First-principles data

- DyNiIn(20-21) (space group P-62m), non-spin-polarized: r²SCAN E_surf 1.3 J m-2
- Hf9Pb3C7(0001) (space group P3m1): r2SCAN+rVV10 E_surf 0.2 J m-2
- AcTe(111) (space group Pm-3m): PBE E_surf 0.7 J m-2
- CaAcTeI3(101) (space group P2_1/m): r2SCAN+rVV10 E_surf 0.2 J m-2
- Li2Si2O5 (space group Ccc2), (010) surface: r2SCAN+rVV10 E_surf 0.6 J m-2
- Ba2IrTaO6(100) (space group Fm-3m): r²SCAN E_surf 1.4 J m-2
- BaTh2N3(01-12) (space group P-3m1): r²SCAN E_surf 0.8 J m-2
- LaNiSnH(210) (space group Pnma), non-spin-polarized: r2SCAN+rVV10 E_surf 1.1 J m-2
- BaPtCd2(112) (space group Cmcm): PBE E_surf 0.5 J m-2
- beryllium aluminate(210) (space group Fd-3m): r²SCAN E_surf 2.1 J m-2
- thallium(III) chloride(010) (space group Cmcm): r2SCAN+rVV10 E_surf 0.1 J m-2
- DyRhSi(101) (space group Pnma): r²SCAN E_surf 1.3 J m-2